{"formula": "amorphous InGaZnO4 of low density (4.75 g/cm³)", "case": "O atom (bonded to 1 In, 1 Ga and 2 Zn; 3.96 Å from the defect) at an O vacancy (charge 0; the missing O was bonded to 2 In, 1 Ga and 1 Zn; nearest metals Zn at 1.8 Å, Ga at 1.9 Å, In at 2.6 Å, In at 2.6 Å and Ga at 3.3 Å)", "xc": "LAK on r²SCAN geometries", "remark": "such values missed their lab check; a learned potential made the glass", "quadrupole coupling C_Q of ¹⁷O [MHz]": -2.60}